Formula & Case & Method & Remark & Quadrupole coupling C_Q of ⁷¹Ga [MHz] \\
\hline
low-density a-InGaZnO$_4$ (ρ = 5.24 g/cm³) & Ga atom (bonded to 4 O; 3.65 Å from the defect) at interstitial H (charge -1; as H on metal; nearest metals Zn at 1.6 Å, Zn at 1.7 Å, Ga at 3.0 Å, In at 3.1 Å and Zn at 3.1 Å) & LAK on r²SCAN geometries & such values missed their lab check; a learned potential made the glass; usually not the lowest form at this charge; includes a lasting rearrangement of the glass; the sign means little, as η is near 1 & -12.9 \\